First-principles data

Within r2SCAN+rVV10, the reaction Sn-O-H* + HfCl4 → Sn-O-HfCl3* + HCl (next cycle's ligand exchange; following O-H* + SnCl4 → O-SnCl3* + HCl and then O-SnCl3* + H2O → O-SnCl2(OH)* + HCl and then O-SnCl2(OH)* + H2O → O-SnCl(OH)2* + HCl and then O-SnCl(OH)2* + H2O → O-Sn(OH)3* + HCl; the grafted Sn is bonded to one O and one OH of the surface) on α-cristobalite SiO2(101) with 4.9 Q3 silanols (single Si-OH) per nm² (slab model with a 1.63 nm² lateral cell) is found to have a Hf-O bond length of the newly formed bond in the product of 1.90 Å.